Within HSE, the (102) surface of BiInS3 [Pnma] (ending in S over Bi, from the bulk band edges) is found to have a conduction band minimum below the vacuum level of 4.26 eV.
Within r²SCAN, a (0001)-oriented surface of Li<sub>8</sub>O<sub>6</sub>Pt [R-3, rhombohedral] (top layer 3 Li, then 3 O, from the bulk band edges) is found to have a conduction band minimum below the vacuum level of 0.57 eV.
Within HSE, the (310) surface of K2AuSb [Cmcm] (ending in Sb over 2 K, from the bulk band edges) is found to have a conduction band minimum below the vacuum level of 1.65 eV.
Within r²SCAN, a (001)-oriented surface of Ca<sub>4</sub>GeN<sub>4</sub> [P-1, triclinic] (top layer Ca, then CaN, from the bulk band edges) is found to have a conduction band minimum below the vacuum level of 0.57 eV.
Within r²SCAN, a (111)-oriented surface of magnesium nitride (Mg<sub>3</sub>N<sub>2</sub>) [Ia-3, cubic] (top layer 3 Mg, then 3 Mg and 6 Mg, from the bulk band edges) is found to have a conduction band minimum below the vacuum level of 1.52 eV.
Within r²SCAN, a (10-12)-oriented surface of CuLaP<sub>2</sub>Zn [P3m1, trigonal] (top layer P, then LaCu, from the bulk band edges) is found to have a conduction band minimum below the vacuum level of 3.45 eV.
A (001)-oriented surface of Ba<sub>8</sub>Bi<sub>4</sub>F<sub>2</sub>O [I4/mmm, tetragonal] (top layer Ba, then Bi, from the bulk band edges) was studied in r2SCAN+rVV10, where its conduction band minimum below the vacuum level equals 2.28 eV.
Within HSE, a (110)-oriented surface of Ge<sub>2</sub>P<sub>6</sub>Sr<sub>5</sub> [Pbam, orthorhombic] (top layer Sr, then P, Sr and GeP, from the bulk band edges) is found to have a conduction band minimum below the vacuum level of 1.53 eV.